First-principles data

RPBE predicts that one adsorbed Ta atom on a (111)-oriented Pt substrate compressed by 1.5% along both in-plane directions (remark: the same calculation in r2SCAN+rVV10 missed its lab check on metal adatoms) has an adsorption energy from the free atom (negative if bound) of -7.236 eV.

r2SCAN+rVV10 predicts that a single Ga adatom on clean MgO(100) (remark: this method missed its lab check on metal adatoms) has an adsorption energy from the free atom (negative if bound) of -1.063 eV.

r2SCAN+rVV10 gives a single Ru adatom on monolayer h-BN under 1.5% of biaxial tension (remark: this method missed its lab check on metal adatoms) an adsorption energy from the free atom (negative if bound) of -1.026 eV.

HSE06+D3(BJ)//r2SCAN+rVV10 gives a single Ge adatom on 4H-SiC(0001), with one H on each top Si atom (remark: not checked against measurements; the adatom is metastable, as it's lower once it enters or rearranges the surface; it has partly or wholly broken a bond of the surface) an adsorption energy from the free atom (negative if bound) of -1.738 eV.

RPBE gives a single Rh adatom on Rh(111) with 1/4 ML of adsorbed S (remark: the same calculation in r2SCAN+rVV10 missed its lab check on metal adatoms; the added element's arrangement is assumed) an adsorption energy from the free atom (negative if bound) of -4.161 eV.

rev-vdW-DF2 gives a single In adatom on monolayer 1T-HfS2 (remark: the same calculation in r2SCAN+rVV10 missed its lab check on metal adatoms) an adsorption energy from the free atom (negative if bound) of -2.336 eV.

RPBE predicts that a single W adatom on Mo(110) with Ir in a quarter of its top layer (remark: the same calculation in r2SCAN+rVV10 missed its lab check on metal adatoms; the added element's arrangement is assumed) has an adsorption energy from the free atom (negative if bound) of -6.395 eV.

DFT (PBEsol) gives an isolated Au adatom on monolayer WS<sub>2</sub> under 3% biaxial tensile strain (remark: the same calculation in r2SCAN+rVV10 missed its lab check on metal adatoms) an adsorption energy from the free atom (negative if bound) of -0.933 eV.